First-principles data

With GGA-PBEsol, we obtain for the (001) surface of galena (PbS) in Fm-3m (6.0 Å film) (remark: doubtful: it includes the strain energy of another functional's geometry) a γ_surf of 0.2 J/m^2. Calculations on the (0001) face of low quartz (SiO₂) (d_slab = 7.3 Å) with HSE06@PBE yield an EA of 4.3 eV. Experimentally, SiO2 (phase not stated) has an electron affinity of 0.9 eV.